Computed values

C-site N at the 90° Si-core Shockley partial in cubic SiC (carborundum) (#216) (Burgers vector 1/6⟨112⟩, line along ⟨110⟩, glide plane (111), core structure: glide set, with the double-period reconstruction, one defect per 12.3 Å of line) was studied in r²SCAN (remark: this method missed its lab check in Si), where its binding energy to the dislocation (positive = attractive) at a Fermi level 0.52 eV above the VBM equals 0.36 eV and its binding energy to the dislocation (positive = attractive) at a Fermi level 1.72 eV above the VBM equals 0.36 eV. Within HSE06 on r2SCAN geometries, an O atom (bonded to 2 In and 2 Ga; 2.92 Å from the defect) at an O vacancy (charge 0; the missing O was bonded to 3 In; nearest metals In at 1.6 Å, In at 2.2 Å, In at 2.6 Å, In at 2.8 Å and Ga at 3.0 Å) in amorphous indium gallium oxide with an atomic In:Ga ratio of 3:1 (remark: such values missed their lab check; a learned potential made the glass) is found to have an oxygen-17 quadrupolar coupling C_Q of 3.40 MHz. Ag_Al in alpha-aluminum(III) oxide (#167) (charge 0, spin 1, about C3 symmetry, nucleus: Al with 6 O at 1.82 to 1.99 Å, 3.25 Å from the atom with the most spin, mean of 3 alike) was studied in PBEsol on HSE06 geometries (remark: the isotropic part lacks core polarization), where its a_iso(²⁷Al) equals -2.12 MHz and its ²⁷Al anisotropic hyperfine constant b (A∥ = a + 2b) equals 0.39 MHz. substitutional Si on the Hf site near the interface of orthorhombic Hf0.5Zr0.5O2(100) on amorphous SiO2 (at a depth of 6.3 Å inside the orthorhombic Hf0.5Zr0.5O2, measured from interface 1, with 7 O nearest neighbours) was studied in HSE (remark: one site in one model; a metastable level; this method missed its lab check), where its vertical transition level ε_v(-1 → -2) above the orthorhombic Hf0.5Zr0.5O2 valence band maximum equals 5.91 eV, its reorganization energy in the final charge state, q = -1 → -2 equals 1.01 eV, its vertical transition level ε_v(-2 → -1) above the orthorhombic Hf0.5Zr0.5O2 valence band maximum equals 3.52 eV, its reorganization energy in the final charge state, q = -2 → -1 equals 1.39 eV and its 1D configuration coordinate offset ΔQ, charge states -1/-2 equals 2.7 amu^½ Å. Within r2SCAN+rVV10, a tetragonal P4mm PbZr0.5Ti0.5O3(001) slab between two Rh-terminated RhAl(001) contacts held at the same potential (17 cation planes thick, ending in PbO, ordered alloy, CsCl-type RhAl strained to fit the film, abrupt single-domain model) (remark: not checked against measurements; the electrode is strained by up to 5.2%) is found to have an out-of-plane polarization at the film center normalized to the bulk value of 98 %. Within DD-r2SCAN, a Mg_Hf-Ti_Hf pair in monoclinic hafnium(IV) oxide (spin-polarized, total moment 0 μB at charge state 0 and 1 μB at charge state -1, not the lowest-energy structure but a metastable one at charge state -1) (remark: one charge is never the lowest (negative U); such values missed their lab check) is found to have a vertical transition energy for radiative electron capture, initial charge state 0 of 1.37 eV and a vertical absorption energy for exciting an electron from the defect at charge -1 to the conduction band of 3.70 eV. An O atom (bonded to 2 In and 2 Zn; 2.52 Å from the defect) at an O vacancy holding one H (charge +1; as H on metal; the missing O was bonded to 1 In and 3 Zn; nearest metals Zn at 1.9 Å, Zn at 2.0 Å, In at 2.3 Å, Zn at 2.6 Å and Zn at 3.4 Å) in amorphous indium zinc oxide with an atomic In:Zn ratio of 1:2 was studied in r²SCAN (remark: not checked against measurements; a learned potential made the glass; without the cell's charged background, about 0.2 eV higher per unit of positive charge; with the core hole its sign may differ), where its initial-state ΔBE(O 1s) vs. the O mean in the defect-free film equals 0.40 eV and its O 1s binding energy shift without final-state effects, relative to the same atom in the absence of the defect equals 0.20 eV. substitutional Ta on the W site in amorphous W64B20N16 (averaged over sites) was studied in r²SCAN (remark: not checked against measurements; a learned potential made the glass), where its energy of substitution with Ta and W chemical potentials taken from the bulk elements equals -0.63 eV. Within harmonic transition-state theory on optB88-vdW//rev-vdW-DF2, the reaction RhO(Cp)* → Rh(Cp)* + O* on Rh(100) (remark: the same calculation in rev-vdW-DF2 missed its lab check on barriers; the barrier may be far too high, as the path may not begin at the reactant's lowest pose) is found to have a log10 of the reverse rate coefficient in s⁻¹ per surface site at 300 °C, for unit coverages of the reacting species of 6.0. Within optB86b-vdW, a bilayer of H-MoSTe (Te-Mo-S from the bottom) on H-MoSTe (S-Mo-Te from the bottom) sliding from AbA BaB to AbA CbC stacking (stacking sequence read from the bottom up, capital letters denote anions) (remark: not checked against measurements; sensitive to the choice of valence shells) is found to have an interlayer E_bind for AbA BaB stacking of 26.66 meV Å⁻², an energy barrier for sliding out of AbA BaB stacking of 50.61 meV per unit cell, a sliding barrier per unit area E_b/A from AbA BaB stacking of 5.242 meV Å⁻², an E_barrier (sliding from AbA CbC) of 0.29 meV per unit cell and a maximum interlayer shear stress τ_max (from AbA BaB stacking) of 928 MPa. Within ωB97M-V/SMD//B3LYP-D4, the reaction SiF3-OSn(OH)3 + HF2⁻ (aqueous Si–O cleavage, Sn silicate cluster model) (microsolvated by 3 extra waters, 1 mol/L etchant, associative route) (remark: this method missed its lab check; includes the metal's uptake of water; the metal may hold too few waters; forms with a further bridge, which can be much lower, were left out) is found to have a Gibbs free energy of the reactant complex relative to the separated reactants at 25 °C of -50.6 kJ mol⁻¹, a G(TS1) − ΣG(isolated reactants) at 25 °C (Si–F bond formation and 2 H transfers) of -36.6 kJ mol⁻¹, a G(first intermediate, adduct) − G(separated reactants) at 25 °C of -62.1 kJ mol⁻¹, a ΔG(TS2, 2 H transfers) vs. separated reactants at 25 °C of -38.9 kJ mol⁻¹, a G(INT2, adduct) − G(separated reactants) at 25 °C of -58.7 kJ mol⁻¹ and a ΔG(25 °C) for separated reactants → TS3 (H transfer accompanying Si–O formation) of -40.8 kJ mol⁻¹. An O atom (bonded to 2 In and 1 Ga; 2.15 Å from the defect) at interstitial H (charge -1; as H on metal; nearest metals In at 1.8 Å, In at 1.9 Å, In at 3.1 Å, In at 3.3 Å and Ga at 3.4 Å) in amorphous phase of In-Ga-Zn-O with 3:1:1 cation stoichiometry was studied in HSE06 on r2SCAN geometries (remark: such values missed their lab check; a learned potential made the glass; usually not the lowest form at this charge), where its oxygen-17 quadrupolar coupling C_Q equals 4.42 MHz. Within r2SCAN+rVV10, Mn diffusion along the coherent interface of Cu(111) with two sheets of h-BN (domain-matched at 1:1 surface unit cells, 0° twist, BN carrying strains of 0.7% and 0.7%) (remark: the same calculation in r2SCAN missed its lab check; an idealized interface) is found to have a Q = E_f + E_m along [-101] (E_f = 0 if no defect must form) of 1.64 eV, a Q = E_f + E_m along [1-21] (E_f = 0 if no defect must form) of 1.64 eV, an activation energy difference relative to bulk diffusion, along the easiest direction of -0.37 eV and a difference between grain-boundary and bulk activation energies plus segregation energy (lowest-barrier direction) of -0.46 eV. Within r²SCAN, a Si vacancy defect near the (111) Si/Si3N4 interface (7.0 Å into Si from interface 1, 4-fold Si-coordinated site) (remark: one site in one model; the same calculation in HSE06 missed its lab check) is found to have a trap energy E_T − E_V for the 0/-1 transition, referenced to the Si valence band of 0.57 eV. Within r2SCAN+rVV10, In-substituted Pbca ZrO2 (antipolar orthorhombic), In/(all cations) = 6.25%, compensating O vacancy site fraction = 1.56% (epitaxially strained to the (111) plane of the polar phase at -2% biaxial strain, in its own lowest-energy orientation, single Zr30In2O63 SQS) (remark: not checked against measurements) is found to have a smallest of the three pseudocubic lattice parameters of 5.014 Å, an intermediate axis length of the pseudocubic unit cell of 5.067 Å and a longest cell edge in the pseudocubic setting of 5.221 Å. Within LAK on r2SCAN geometries, an O atom (bonded to 3 Ga; 3.25 Å from the defect) at an O vacancy (charge 0; the missing O was bonded to 1 In and 2 Ga; nearest metals Ga at 1.4 Å, In at 2.0 Å, Ga at 2.7 Å, Ga at 2.9 Å and Ga at 3.3 Å) in amorphous indium gallium oxide with an atomic In:Ga ratio of 1:5 (remark: such values missed their lab check; a learned potential made the glass) is found to have an oxygen-17 quadrupolar coupling C_Q of 5.69 MHz. the reaction CH2CHCH2* → CH2CHCH* + H* on Si-terminated MnP-type RhSi(011) (axes b < a < c) precovered with 10.1 Si per nm² (1.58 nm² of surface per periodic cell) was studied in r2SCAN+rVV10//rev-vdW-DF2 (remark: the same calculation in rev-vdW-DF2 missed its lab check on clean surfaces' barriers; the surface itself rearranges; the search may have missed a lower arrangement of the layer), where its reverse activation energy relative to the separately adsorbed products equals 2.13 eV and its coverage-induced shift of the transition-state energy from its clean-surface value, both relative to the gas phase equals 0.42 eV. Within harmonic transition-state theory on r2SCAN+rVV10//rev-vdW-DF2, the reaction Ir(acac)3* → Ir(acac)2* + acac* on Ir(211) precovered with 1.1 acac per nm² (1.82 nm² cell, acac: acetylacetonate) (remark: the same calculation in rev-vdW-DF2 missed its lab check on clean surfaces' barriers; any barrier to entering the layer is left out; DFT didn't follow the whole path; may be too fast, as any rise to the separated fragments isn't counted) is found to have a log10 of the reactive uptake coefficient at 300 °C, excluding site blocking by the layer of 0.0. Co_Hf in hafnon (hafnium(IV) silicate) (charge +1, spin 3, about C1 symmetry, nucleus: O with 1 Si at 1.72 Å and 1 Hf at 2.41 Å, 2.34 Å from the atom with the most spin) was studied in r2SCAN on HSE06 geometries (remark: a lower, rearranged state exists; the ground state is unsure; in a test radical the isotropic part was over 25% off the all-electron value), where its a_iso(¹⁷O) equals -21.2 MHz and its ¹⁷O dipolar hyperfine coupling T (A∥ = a_iso + 2T) equals -16.1 MHz. the dissociation of adsorbed SiI3OH into adsorbed SiI3 and OH on the Si-terminated Mo5Si3(110) surface was studied in harmonic transition-state theory on RPBE//rev-vdW-DF2 (remark: the path may rise further; only an estimate, as no saddle converged), where its log10 of the reverse rate coefficient in s⁻¹ per surface site at 300 °C, for unit coverages of the reacting species equals 7.7 and its log10 of the reaction probability per gas-surface collision at 300 °C equals -9.8. Ca-doped m-Hf0.75Zr0.25O2 (P21/c), 3.12 cat% Ca, with 1.56% compensating O vacancies (zero external stress, random alloy modelled by one Hf23Zr8CaO63 SQS) was studied in HSE (remark: not checked against measurements), where its smallest of the three pseudocubic lattice parameters equals 5.143 Å, its intermediate axis length of the pseudocubic unit cell equals 5.186 Å and its longest cell edge in the pseudocubic setting equals 5.315 Å. A Ga atom (bonded to 4 O; 3.44 Å from the defect) at an O vacancy (charge 0; the missing O was bonded to 1 Ga and 3 Zn; nearest metals Ga at 1.6 Å, Zn at 1.6 Å, Zn at 2.1 Å, Zn at 2.4 Å and Ga at 3.4 Å) in amorphous phase of In-Ga-Zn-O with 1:3:6 cation stoichiometry was studied in r²SCAN (remark: not checked against measurements; a learned potential made the glass; with the core hole its sign may differ), where its initial-state ΔBE(Ga 1s) vs. the Ga mean in the defect-free film equals -0.08 eV and its Ga 1s binding energy shift without final-state effects, relative to the same atom in the absence of the defect equals 0.00 eV. A Zn_Si-Na_i pair in Si (elemental silicon) (overall spin moment 1 μB when the defect charge is 0, 0 μB when it is -1) was studied in r²SCAN (remark: less sure for a partly filled level; depends on the cell's size), where its mass-weighted lattice relaxation ΔQ between the 0 and -1 charge states equals 0.61 amu^½ Å and its largest shift in atomic position between the relaxed 0 and -1 charge states equals 0.04 Å. Within HSE, S_O in MgO (magnesium monoxide) (charge +3, spin 1/2, about C1 symmetry, nucleus: S with 1 O at 1.69 Å and 6 Mg at 2.20 to 2.74 Å, part of the defect and with the most spin) (remark: this charge is never the stable one) is found to have a site spin magnetisation (Voronoi-cell integration) of 0.382 electrons, a local s-channel spin population (PAW-sphere projection) of 0.012 electrons, an integrated p spin density inside the atomic PAW sphere of 0.280 electrons and an atomic d spin population ρ_d (PAW sphere) of 0.003 electrons.